Simulation summary

When the reaction Ir(EtCp)(CO)2* → Ir(EtCp)(CO)* + CO* on Ir(111) is calculated with rev-vdW-DF2, the Ir-C distance in the transition state (breaking bond) is 2.38 Å, the magnitude of the transition state's imaginary frequency (rigid slab) is 82 cm-1, the net Bader charge on the adsorbate in the transition state is 0.07 e and the zero-point correction to the forward barrier is 0.04 eV.